Computed values

Task: estimate the r2SCAN result for Fe2CoPt3 [Cmmm].
Answer: Fermi-level density of states 0.65 per eV per atom

Q: What does r2SCAN give for hexagonal ZrAuZn [P63/mmc]?
A: The NN Au–Zn separation is 2.64 Å and the d_NN(Zr–Zr) is 2.91 Å.

Q: What does r2SCAN+U give for triclinic Mn3O5 [P-1]?
A: The average Mn Bader charge is 1.89 e and the average O Bader charge is -1.14 e.

Q: What does HSE06 give for triclinic VWO4 [P-1]?
A: The calculated direct band gap is 1.27 eV.

Q: What does r2SCAN give for K3ReTeO8 [R3m]?
A: The average volume per atom is 17.4 A^3/atom.

Q: What does r2SCAN give for hexagonal LaNi2Rh3 [P6/mmm]?
A: The interband imaginary permittivity ε″ at 0.5 eV is 105, the interband imaginary permittivity ε″ at 0.75 eV is 59, the interband imaginary permittivity ε″ at 1 eV is 47, the interband imaginary permittivity ε″ at 1.25 eV is 46, the interband imaginary permittivity ε″ at 1.5 eV is 36 and the interband imaginary permittivity ε″ at 2 eV is 26.

Q: What does r2SCAN give for hexagonal DyAgSi [P-62m]?
A: The average Dy Bader charge is 1.56 e, the average Ag Bader charge is -0.49 e and the average Si Bader charge is -1.07 e.

Q: What does r2SCAN+U give for monoclinic CrP3O9 [Cc]?
A: The chromium 3d occupation number per atom is 4.0, the centroid of the occupied Cr 3d PDOS (E_VBM = 0) is -2.19 eV, the phosphorus 3p occupation number per atom is 1.0, the centroid of the occupied P 3p PDOS (E_VBM = 0) is -6.42 eV, the oxygen 2p occupation number per atom is 4.9 and the centroid of the occupied O 2p PDOS (E_VBM = 0) is -3.82 eV.

Q: What does r2SCAN+rVV10 give for C6H5Br3Se [C2/c]?
A: The energy above hull (E_hull) is 134 meV atom⁻¹, the cohesive energy (E_coh) is 4.35 eV/atom and the ρ is 2.79 g cm⁻³.

Q: What does r2SCAN give for orthorhombic Sc6Ge5 [Ibam]?
A: The interband imaginary permittivity ε″ at 3 eV is 13 and the interband imaginary permittivity ε″ at 5 eV is 10.

Q: What does r2SCAN+rVV10 give for triclinic SrB2O(OH)6·2H2O [P-1]?
A: The energy above hull (E_hull) is 0.0 meV atom⁻¹, the cohesive energy (E_coh) is 4.57 eV/atom and the ρ is 2.42 g cm⁻³.

Task: estimate the r2SCAN result for tetragonal BaAgAu2Sn [I-4m2].
Answer: elastic stiffness constant C11 78.8 GPa, elastic stiffness constant C12 57.2 GPa, elastic stiffness constant C13 62.9 GPa, elastic stiffness constant C33 88.7 GPa, elastic stiffness constant C44 21.9 GPa and elastic stiffness constant C66 10.5 GPa

Task: estimate the r2SCAN result for hexagonal Pd2CuZn3Ga3 [P-62m].
Answer: gallium 4s occupation number per atom 1.3, occupied Ga 4s band center relative to the Fermi level -6.81 eV, gallium 4p occupation number per atom 2.7 and occupied Ga 4p band center relative to the Fermi level -4.04 eV

Q: What does r2SCAN give for BaAuZn2 [Cmcm]?
A: The NN Au–Zn separation is 2.66 Å and the NN Ba–Au separation is 3.23 Å.

Q: What does r2SCAN give for tetragonal Cs2RbCu2F7 [I4/mmm]?
A: The NN Cu–F separation is 1.90 Å, the NN Rb–F separation is 2.87 Å and the NN Cs–F separation is 2.98 Å.

Task: estimate the r2SCAN+rVV10 result for orthorhombic FrCuUTe3 [Cmcm].
Answer: electron DOS effective mass 3.6 m_e, 300 K effective density of conduction-band states N_C 1.7e+20 cm⁻³, energy difference from the first conduction band to the next with the same spin 0.12 eV, effective mass of holes 3.2 m_e, valence band DOS mass 5.0 m_e and 300 K effective density of valence-band states N_V 2.8e+20 cm⁻³